Computed values

According to SevenNet-l3i5+D3(BJ) (machine-learned potential), the Te(Sb) defect in tetragonal In₄AlP₃Sb₂ in I4̄m2, No. 119 (1 in 6) has a substitution energy E_sub of -0.19 eV.